{"formula": "CH2C(O)CHC(O)O adsorbed on Pt(111)", "xc": "r2SCAN+rVV10//rev-vdW-DF2", "remark": "the same calculation in rev-vdW-DF2 missed its lab check", "ΔE_f (vs. CH₄(g), H₂O(g), H₂(g)) [eV]": 5.99}
{"formula": "the aqueous cleavage of the Si-Cl bond of Si(SiH3)3-Cl (a cluster model of silicon after a halogen's etch) by HF2⁻", "case": "4 further explicit waters, etchant at 1 mol/L, associative path", "xc": "PBE0-D3(BJ)/SMD//B3LYP-D4", "remark": "this method missed its lab check; no saddle was found, so a constrained structure stands in for it", "ΔG‡(TS1) vs. separated reactants (Si–F formation, 25 °C) [kJ/mol]": 29.9, "relative free energy of TS2 at 25 °C (Si-Cl cleavage, separated reactants taken as zero) [kJ/mol]": -6.3}